First-principles data

rVV10 gives Na2TeI6 (P-31m) a bulk modulus of 12 GPa.